formula, theory, remark, ΦBn [eV], ΦBp [eV]
RhGe–Cd2SeTe(001) interface, r²SCAN with HSE06 band edges, this method failed a lab check: a barrier's change between two contacts on one III–V crystal; this method failed a lab check: a barrier's change between two nitrides or other such compounds on Si or Ge, 0.14, 0.95
Hf2Ni–N-terminated diamond(001) interface, r²SCAN with HSE06 band edges, this method failed its lab check, 3.17, 2.13